Simulation summary

AgAlAu2Te4 (I-42m) by r2SCAN+rVV10 -> elastic constant C11 62.4 GPa, elastic constant C12 56.3 GPa, elastic constant C13 53.8 GPa, elastic constant C33 70.5 GPa, elastic constant C44 14.1 GPa, elastic constant C66 14.2 GPa
C14H13Ag2NO5P2 (P-1) by r2SCAN+rVV10 -> elastic constant C24 -2.0 GPa, elastic constant C25 2.1 GPa, elastic constant C26 2.1 GPa, elastic constant C34 3.4 GPa, elastic constant C35 -2.2 GPa, elastic constant C36 0.3 GPa
Au3Bi2Sn (Cmcm) by r2SCAN+rVV10 -> elastic constant C44 25.4 GPa, elastic constant C55 24.1 GPa, elastic constant C66 12.1 GPa
CeCsP2S6 (P21/c) by r2SCAN+rVV10 -> elastic constant C44 19.8 GPa, elastic constant C55 9.5 GPa, elastic constant C66 7.6 GPa, elastic constant C15 0.8 GPa, elastic constant C25 -2.5 GPa, elastic constant C35 -1.6 GPa
AsI3 (R-3) by r2SCAN+rVV10 -> elastic constant C11 28.4 GPa, elastic constant C12 4.4 GPa, elastic constant C13 1.7 GPa, elastic constant C33 15.4 GPa, elastic constant C44 7.5 GPa, elastic constant C14 -0.8 GPa
tribasic lead sulfate (H2O8Pb4S) by r2SCAN+rVV10 -> elastic constant C45 1.5 GPa, elastic constant C46 -0.9 GPa, elastic constant C56 2.1 GPa
InMg2Zr (P4/mmm) by r2SCAN meta-GGA -> elastic constant C11 116 GPa, elastic constant C12 66.6 GPa, elastic constant C13 39.7 GPa, elastic constant C33 115 GPa, elastic constant C44 59.3 GPa, elastic constant C66 68.6 GPa
Ba2PtAg2 (C2/m) by r2SCAN meta-GGA -> elastic constant C11 51.9 GPa, elastic constant C12 29.5 GPa, elastic constant C13 25.7 GPa, elastic constant C22 56.7 GPa, elastic constant C23 31.2 GPa, elastic constant C33 51.7 GPa